First-principles data

GGA-PBEsol predicts that LaAgNiZn (space group R3m) (on the lattice of LaRhNiZn) has an intrinsic resistivity at 300 K of 22.5 μΩ-cm.
r²SCAN predicts that RuNb2Ta (space group F-43m) has an intrinsic resistivity at 300 K of 10.1 μΩ-cm.
GGA-PBEsol gives Al4TiY (space group F-43m) (fixed YScAl4 cell) an intrinsic resistivity at 300 K of 23.7 μΩ-cm.
GGA-PBEsol predicts that Sr2Au (space group I4/mcm) has an intrinsic resistivity at 300 K of 36.1 μΩ-cm.
GGA-PBEsol gives VMo (space group Imma) (on the lattice of NbMo) an intrinsic resistivity at 300 K of 14.2 μΩ-cm.
r²SCAN gives Al6TaNb (space group P4/mmm) (remark: doubtful) an intrinsic resistivity at 300 K of 26.7 μΩ-cm.
GGA-PBEsol predicts that Zr4B2TeSe (space group P-6m2) (fixed Zr4C2TeSe cell) has an intrinsic resistivity at 300 K of 37.0 μΩ-cm.
GGA-PBEsol predicts that W3Ti2N5 (space group P-6m2) has an intrinsic resistivity at 300 K of 47.5 μΩ-cm.
GGA-PBEsol predicts that VW2Si6 (space group C222) has an intrinsic resistivity at 300 K of 29.8 μΩ-cm.
GGA-PBEsol predicts that LaNiSn2Ge (space group I4mm) has an intrinsic resistivity at 300 K of 19.9 μΩ-cm.
GGA-PBEsol predicts that Al3RhHf2 (space group R-3m) has an intrinsic resistivity at 300 K of 35.9 μΩ-cm.
GGA-PBEsol gives InGa2Ca2 (space group Immm) an intrinsic resistivity at 300 K of 30.0 μΩ-cm.